ωB97X-D3(BJ) predicts that gaseous In(CH2SiMe3)Cl2⁻ (doublet, anion of: dichloro(trimethylsilylmethyl)indium) has a Hirshfeld atomic spin population of each Cl of 0.07. ωB97X-D3(BJ) gives gaseous WOCl4(OMe2)⁻ (doublet, anion of: tetrachloro(dimethyl ether)oxotungsten) a Hirshfeld atomic spin population of each Cl of 0.06 and a Hirshfeld spin population on the dimethyl ether ligand of 0.01.